PET-OMAD-S (machine-learned potential) predicts that monoclinic Mo4VNb (P21/m) (+2.4% equibiaxial strain in (001)) has a ΔE vs. the undeformed cell of 16.27 meV/atom and a mean in-plane stress (negative in compression) of 7.170 GPa.

PBEsol+SOC predicts that tetragonal YSb2O4Cl (P4/mmm) has a direction-averaged hole mass m_h (harmonic mean) of 0.721 mₑ.

r2SCAN predicts that rhombohedral InB3Al4N8 (R3m) has an electron effective mass m* of 0.70 mₑ.

HSE06 predicts that ScAgSe2 (C2/m) has a calculated lowest direct bandgap of 2.043 eV and a total energy with respect to the P3m1 structure of -0.03 meV/atom.

r2SCAN predicts that rhombohedral Hf4Ca3SrSb8 (R-3m) (under an applied pressure of 4 GPa) has a lattice parameter a of 8.281 Å, a c lattice constant of 21.73 Å, a density of 7.320 g/cm3, a mean NN distance of 2.937 Å, a shortest Sr–neighbor distance in the first coordination shell of 3.141 Å and a maximum first-shell Sr–neighbour separation r_max of 3.141 Å.

PBEsol predicts that tetragonal AgNi3Ir4 (P-4m2) has a formation energy of 0.14 eV atom⁻¹.

HSE06+D3 predicts that RuO4 (C2/c) (+2% biaxial strain in the (001) plane, other dimensions held) has a calculated band gap E_g of 3.94 eV.

r2SCAN gives MnFe9CoPt (P4mm) a total magnetic moment per atom of 2.53 μB per atom.

GLLB-SC predicts that trigonal Bi2S3 (P31c) (+1.6% equibiaxial strain in (0001)) has a calculated lowest direct bandgap of 2.438 eV. In the lab, Bi2S3 (Pnma) shows a smallest direct gap of 1.7 eV (electrodeposited film).

r2SCAN predicts that monoclinic TaRbP2O8 (C2/m) (uniaxial strain ∥ [001]: +1.5%) (remark: doubtful) has a direction-averaged hole mass m_h (harmonic mean) of 3.627 mₑ.

rMS-RPBEl predicts that hexagonal VZrS2Se2 (P-6m2) has an electronic DOS in a window of about ±0.2 eV centered on the Fermi energy of 0.202 states/eV per atom, a spin polarisation in the vicinity of the Fermi level of 54.37 % and a largest atomic spin magnetic moment of 1.257 Bohr magnetons.

MACE-MPA-0 (machine-learned potential) gives rhombohedral SrB2PbS6 (R-3) a mean atomic volume of 24.4 Å3/atom.

HSE06+D3 predicts that β-PbO (Pbcm) (-0.8% uniaxial strain along [001]) has a maximum first-shell Pb–neighbour separation r_max of 2.449 Å and a mean transverse strain ε_trans of 0.332 %.

BLYP gives tetragonal SnPb3Se2Te2 (P4/mmm) (uniaxial strain ∥ [110]: +0.75%) a mean atomic volume of 35.4 Å3/atom.

SevenNet-0 (machine-learned potential) predicts that FeCo2PtN (P4/mmm) (remark: without LO-TO splitting) has a highest-frequency Γ mode without LO–TO splitting of 469 cm^-1.

PBEsol gives tetragonal Bi2MgBa (I4/mmm) a softest optical mode frequency at q = 0 (negative if unstable) of -49.76 cm^-1.

PBEsol gives tetragonal Co3Rh2 (I4/mmm) (under an applied pressure of 2 GPa) an electronic DOS in a window of about ±0.2 eV centered on the Fermi energy of 1.330 states/eV per atom, a spin polarisation in the vicinity of the Fermi level of -21.16 %, a largest atomic spin magnetic moment of 1.644 Bohr magnetons, a magnetocrystalline anisotropy energy (MAE, easy axis positive) of -0.080 meV/atom, a magnetocrystalline anisotropy energy density (positive for an easy axis) of -1.102 MJ/m³ and an orbital magnetic moment of the most magnetic element of 0.065 Bohr magnetons.

PBEsol gives monoclinic Pd2Rh7Ni (C2) (+0.8% equibiaxial strain in (001)) an electronic DOS in a window of about ±0.2 eV centered on the Fermi energy of 1.622 states/eV per atom, a spin polarisation in the vicinity of the Fermi level of -1.34 %, a largest atomic spin magnetic moment of 0.311 Bohr magnetons, a ΔE vs. the undeformed cell of 2.855 meV/atom and a mean in-plane stress (negative in compression) of 4.067 GPa.

PBEsol gives orthorhombic InAg7 (Pmmm) a bulk modulus B of 109 GPa.

HSE06+D3(BJ) gives triclinic C50H48N6O2 (P-1) a calculated lowest direct bandgap of 1.302 eV.

TASK gives cubic C12O12Ru4S4 (I-43m) (under an applied pressure of 1.5 GPa) (remark: doubtful) a direction-averaged hole mass m_h (harmonic mean) of 5.475 mₑ.

r2SCAN gives cubic CdBa2SeO6 (Fm-3m) a Voigt–Reuss–Hill shear modulus of 67.63 GPa, a VRH-averaged elastic modulus E of 172.9 GPa, a stiffness matrix element C11 of 216.2 GPa, a stiffness matrix element C12 of 87.21 GPa and a stiffness matrix element C44 of 69.78 GPa.

PBEsol gives WAg2Ni2 (C2/m) a formation energy of 0.32 eV atom⁻¹.

LDA gives rhombohedral TlYSe2 (R-3m) a mean atomic volume of 26.7 Å3/atom.